Computed values

compound; symmetry; functional; ΔE_mix vs. P-43m In4AsSb3 and P-43m Al4AsSb3 [meV/atom]; highest Gamma-point phonon wavenumber of the calculated cell [cm-1]
Al2In2AsSb3; Cmm2; PBE+D3(BJ); 9.177; 321.2